Calculated properties

crystal  space group  case  functional  remark  result
β-Ga2O3  C2/m  Be on Ga's site, tetrahedral Ga site, charge -1, no free-carrier scattering, 1e20 defects/cm³, averaged over directions  HSE06 (partly with r2SCAN force constants) + T-matrix and Boltzmann transport  the same calculation in r2SCAN missed its lab check on dopants that give free carriers; the defect's scattering is probably a little low; the change in the bonds probably reaches beyond the atoms calculated; probably a little high, from the phonon mesh  lattice thermal conductivity reduction at 300 K 7.6 %; increase in thermal resistivity at 300 K 5.0 m K/kW
amorphous SiO₂ surface bearing 4.1 OH groups per nm²  -  reaction Ru(tmm)(CO)3 → Ru(tmm)(CO)2* + CO (Ru(tmm)(CO)3 = tricarbonyl(trimethylenemethane)ruthenium) at a full inhibitor layer of trimethoxy(phenyl)silane (bound by SiPh(OMe)3 + H* → SiC8H11O2* + CH4O; 2.1 per nm²), 1.45 nm² cell, gas at 10 Pa  transition-state theory on rev-vdW-DF2//r2SCAN+rVV10  not checked against measurements; one patch of a glass that a learned potential made; the slab has a lower form; with estimated vibrations  log k (base 10, k in s⁻¹) for the surface reaction from the adsorbed state at 250 °C -13.3
vitreous Si₃N₄  -  reaction Si-N + H2S → Si-SH + H-N of one molecule with one Si-N bond, at one 1.74 Å bond picked as typical, with the attacked Si bonded to 4 N, and the leaving N to 3 Si at angles of 109° and 130° to the bond, at the transition state  r2SCAN+rVV10  a learned potential made the glass; other bonds change too; the attacked bond doesn't fully break  atoms-in-molecules (AIM) charge on the Si undergoing attack 3.04 e; Bader charge on the leaving N atom -2.20 e; atoms-in-molecules (AIM) net charge of the molecule's sulfur -0.76 e; transferred-H Bader charge 0.27 e
the gas-phase dissociative electron attachment e⁻ + Zr(OH) → Zr + OH⁻  -  -  ωB97M-V//ωB97X-D3(BJ)  not checked against measurements; an atom's spin-orbit lowering may be too small  0 K thermochemical threshold energy 3.48 eV